First-principles data

Within r2SCAN+rVV10//rev-vdW-DF2, CHOH adsorbed on the Mo(110) surface at an ethylbenzene precoverage of 1.7 nm⁻² (1.75 nm² cell, PhEt: ethylbenzene) (remark: the same calculation in rev-vdW-DF2 missed its lab check on clean surfaces; an adsorbed state may be short-lived; the search may have missed a lower arrangement of the layer; the clean surface's cell may differ in width) is found to have a shift in adsorption energy vs. the clean surface (positive if weaker) of 0.12 eV.